Simulation summary

Compound	Symmetry	Case	Method	DOS within ~0.4 eV of EF [states/eV per atom]	E_strain [meV per atom]	Tension-positive uniaxial stress [GPa]
monoclinic Si8C7Ge	Pm	-0.75% strain applied along the [010] axis	DFT-PBEsol	0.089	0.753	-2.641